PBEsol gives Ga4As2PBi in P-42m a Ga4As3Bi–Ga4P3Bi mixing energy (P-43m endmembers as reference) of 2.541 meV/atom.